Calculated properties

compound  case  functional  remark  shortest Mo–Mo bond [Å]  largest bonded Mo–Mo distance [Å]  surface–adsorbate Mo–O bond length [Å]
bare Mo(110) surface  surface Mo atom (bonded to 10 Mo, and to O of the adsorbate; 0.1 Å above the adsorbate-free surface's top heavy atom; one of 3 alike) beside intact adsorbed Si(nPr)(OMe)3, coverage 0.65 per nm²  r2SCAN+rVV10  at best metastable, as a reacted form is lower  2.71  3.16  2.34